First-principles data

LiZn2GaSe4 in I-42m; r2SCAN; formation energy from the elements: -1.0 eV atom⁻¹
Ag₂In₄Y in P4/mmm; LDA; volume per atom: 22 Å^3/atom
VMo in Fd-3m; HSE06; lowest optical-branch frequency at the BZ center (negative for an imaginary mode): 241.3 cm⁻¹
As₂Cu₃KRb₂ in R3̄m; PBEsol; static dielectric constant ε_0: 14
CN₄Ta₂V₃ in P3m1; AM05; volume per atom: 9 Å^3/atom
VWAuPt in Pmmm; HSE06; compression modulus: 263 GPa
Ge3Si in R3m; sX-LDA; computed energy band gap: 0.6 eV
CsH₂KPd in R3m, at the lattice parameters of CsRbPdH₂; AM05; computed minimum direct band gap: 2.305 eV
HfPd₅ in P2/m; PET-MAD-S 1.6 (machine-learned potential); volume per atom: 16 Å^3/atom
InZrTe in P4/nmm; HSE06 (remark: doubtful: it includes the strain energy of another functional's geometry); formation energy from the elements: -0.4 eV atom⁻¹
BeCd2S3 in P-3m1; HSE06; volume per atom: 17 Å^3/atom
Al₄N₅Sc in I4̄m2; AK13; m_e*: 0.60 m₀